Crystal; Case; Functional; Remark; ⁶⁹Ga quadrupole coupling constant [MHz]; Spin-up minus spin-down electron count in the atom's Voronoi cell [electrons]
gallium(III) nitride (GaN); boron-for-gallium substitution neighboring an indium-for-gallium substitution, charge +1, spin 1/2, about C1 symmetry, nucleus: Ga with 4 N at 1.93 to 1.95 Å, 1.93 Å from the atom with the most spin, the lower in isotropic coupling's size of 2 such; PBEsol on HSE06 geometries; -; 11.0; -0.001
monoclinic gallium(III) oxide; aluminum-for-gallium substitution neighboring an iron-for-gallium substitution, charge +1, spin 2, on the Ga site with 6 O at a mean 2.00 Å and the Ga site with 6 O at a mean 2.00 Å, about C1 symmetry, nucleus: Ga with 4 O at 1.82 to 1.90 Å, 3.29 Å from the atom with the most spin; r2SCAN on HSE06 geometries; the ground state is unsure; 20.3; 0.006